Computed values

Formula  Symmetry  Method  Remark  Result
BaGe7P12  R-3, no. 148  DFT-r2SCAN  -  axial strain εa (%) at a volume strain of 1% 0.29; percent change in lattice parameter c per 1% change in volume 0.42
La2BiN  P4/nmm, no. 129  r2SCAN+rVV10  -  axial strain εa (%) at a volume strain of 1% 0.30; percent change in lattice parameter c per 1% change in volume 0.40
manganese tetraboride (MnB4)  Pnnm, no. 58  DFT-r2SCAN  -  axial strain εa (%) at a volume strain of 1% 0.38; relative change in lattice constant b (%) for a volume expansion of 1% 0.22; percent change in lattice parameter c per 1% change in volume 0.39
AlB2-type ScB2  P6/mmm  DFT-r2SCAN  -  axial strain εa (%) at a volume strain of 1% 0.30; percent change in lattice parameter c per 1% change in volume 0.39
CaBi2O5  Cmcm, no. 63  DFT-r2SCAN  In frozen waves, with the same functional and other k-points, the mode nearest to the one at 1i cm⁻¹ lies at 33, so that frequency is doubtful  axial strain εa (%) at a volume strain of 1% 0.25; relative change in lattice constant b (%) for a volume expansion of 1% 0.41; percent change in lattice parameter c per 1% change in volume 0.33
lanthanum monoxide (LaO)  Fddd, no. 70  r2SCAN+rVV10  -  axial strain εa (%) at a volume strain of 1% 0.00; relative change in lattice constant b (%) for a volume expansion of 1% 0.68; percent change in lattice parameter c per 1% change in volume 0.33
boron disulfide (BS2)  P21/c, no. 14  r2SCAN+rVV10  -  axial strain εa (%) at a volume strain of 1% 0.36; relative change in lattice constant b (%) for a volume expansion of 1% 0.08; percent change in lattice parameter c per 1% change in volume 0.55
mullite-type Bi2Al4O9  -  DFT-r2SCAN  -  axial strain εa (%) at a volume strain of 1% 0.40; relative change in lattice constant b (%) for a volume expansion of 1% 0.31; percent change in lattice parameter c per 1% change in volume 0.30